First-principles data

We ran transition-state theory on rev-vdW-DF2//r²SCAN+rVV10 on the reaction O-H* + HfI4 → O-HfI3* + HI at a full inhibitor layer of acetic acid (bound by AcOH + OH* → C2H3O2* + H2O; 3.4 per nm²) on amorphous SiO2 with 4.1 OH per nm² (1.45 nm² cell, gas at 10 Pa) (remark: not checked against measurements; a higher saddle may lie on the way; an unconfirmed saddle; one patch of a glass that a learned potential made; the slab has a lower form; with estimated vibrations) and found that its log10 of the net rate per site in s⁻¹ at 150 °C, for this reaction in the absence of competing ones is 2.7, its log10 of the net rate per site in s⁻¹ at 250 °C, for this reaction in the absence of competing ones is 2.3 and its log10 of the net rate per site in s⁻¹ at 350 °C, for this reaction in the absence of competing ones is 1.9.
We ran transition-state theory on rev-vdW-DF2//r²SCAN+rVV10 on the reaction [C5H7N2]* + Ru(tmm)(CO)3 → [C5H7N2]Ru(tmm)(CO)2* + CO (Ru(tmm)(CO)3 = tricarbonyl(trimethylenemethane)ruthenium) at a full inhibitor layer of 1,3-dimethylimidazol-2-ylidene (bound by IMe → C5H7N2* + ½ H2; 3.4 per nm²), less one molecule per cell, on pristine Cu(111) (A = 1.48 nm², P = 10 Pa) (remark: not checked against measurements; from a constrained structure, not a true saddle; the final products' energy is unknown; with estimated vibrations) and found that its log10 of the net rate per site in s⁻¹ at 150 °C, for this reaction in the absence of competing ones is -35.0, its log10 of the net rate per site in s⁻¹ at 250 °C, for this reaction in the absence of competing ones is -28.5 and its log10 of the net rate per site in s⁻¹ at 350 °C, for this reaction in the absence of competing ones is -24.0.
We ran transition-state theory on r²SCAN+rVV10 on the reaction MoCl5 → MoCl4* + Cl* at a full inhibitor layer of methanesulfonic acid (bound by MeSO3H → CH3SO3* + ½ H2; 6.1 per nm²) on pristine W(110) (A = 1.48 nm², P = 10 Pa) (remark: not checked against measurements; each molecule is taken to wait as the bound ion; from a constrained structure, not a true saddle; the adsorbed precursor is ionized, so this holds only at about one per cell; the final products' energy is unknown; with estimated vibrations) and found that its log10 of the net rate per site in s⁻¹ at 250 °C, for this reaction in the absence of competing ones is -32.0, its log10 of the net rate per site in s⁻¹ at 400 °C, for this reaction in the absence of competing ones is -22.4 and its log10 of the net rate per site in s⁻¹ at 550 °C, for this reaction in the absence of competing ones is -17.6.
We ran transition-state theory on HSE06-D3(BJ)//r²SCAN+rVV10 on the reaction O-H* + Hf(NEtMe)4 → O-Hf(NEtMe)3* + HNEtMe (Hf(NEtMe)4 = tetrakis(ethylmethylamido)hafnium) at a full inhibitor layer of aniline (bound by aniline + OH* → C6H6N* + H2O; 4.2 per nm²), less one molecule per cell, on amorphous HfO2 surface with an OH density of 6.7 nm⁻² (A = 1.19 nm², P = 10 Pa) (remark: not checked against measurements; a surface atom is drawn up, over an unknown barrier; an unconfirmed saddle; crowded by its periodic images; one patch of a glass that a learned potential made; with estimated vibrations) and found that its log10 of the net rate per site in s⁻¹ at 150 °C, for this reaction in the absence of competing ones is -10.1, its log10 of the net rate per site in s⁻¹ at 250 °C, for this reaction in the absence of competing ones is -8.9 and its log10 of the net rate per site in s⁻¹ at 350 °C, for this reaction in the absence of competing ones is -8.1.